Calculated properties

r²SCAN+rVV10 gives a P4mm BaTiO3(001) ferroelectric capacitor with SrO-terminated SrRuO3(001) top and bottom electrodes in short circuit (17 cation planes thick, ending in TiO2, at -0.6% biaxial strain, cubic perovskite SrRuO3 strained to fit the film, abrupt single-domain model, at the interface that the polarization points away from) (remark: not checked against measurements) a distance along the interface normal from the film's last cations to the 1st electrode layer of 1.97 angstrom, a vertical buckling in the electrode's terminating layer at the interface of 0.08 angstrom, a total Bader charge in the interface-side half of the electrode slab of 1.68 e/nm², an avg. Bader charge, outermost film O of -1.31 e and a maximum height of the film's O atoms above its outermost cation plane of 0.11 angstrom.
r²SCAN+rVV10 gives a ferroelectric Pca2_1 Hf0.5Zr0.5O2(111) film sandwiched between Ru(0001) electrodes under short-circuit conditions (6 cation planes thick, ordered alloy, hcp Ru strained to fit the film, abrupt single-domain model, polarization counted from cubic fluorite, with Ta in place of all the outermost cations and 1/2 O added for each outermost cation at its top interface, polarized toward the top interface, at the interface that the polarization points toward) (remark: not checked against measurements; the film became distorted at an interface; the film reconstructed here) a distance along the interface normal from the film's last cations to the 1st electrode layer of 3.00 angstrom, a vertical buckling in the electrode's terminating layer at the interface of 0.08 angstrom, a total Bader charge in the interface-side half of the electrode slab of 1.37 e/nm², an avg. Bader charge, outermost film O of -1.17 e and a maximum height of the film's O atoms above its outermost cation plane of 0.94 angstrom.
r²SCAN+rVV10 predicts that an orthorhombic (Pca2_1) Hf0.5Zr0.5O2(001) ferroelectric capacitor with Ti-terminated TiN(111) electrodes at zero bias (8 cation planes thick, ordered alloy, rock-salt TiN strained to fit the film, abrupt single-domain model, polarization counted from cubic fluorite, with 1 O added for each outermost cation at its top interface, polarized away from the top interface, at the interface that the polarization points toward) (remark: not checked against measurements; the film became distorted at an interface; the film reconstructed here) has a distance along the interface normal from the film's last cations to the 1st electrode layer of 2.64 angstrom, a vertical buckling in the electrode's terminating layer at the interface of 0.19 angstrom, a total Bader charge in the interface-side half of the electrode slab of 5.91 e/nm², an avg. Bader charge, outermost film O of -1.41 e and a maximum height of the film's O atoms above its outermost cation plane of 1.56 angstrom.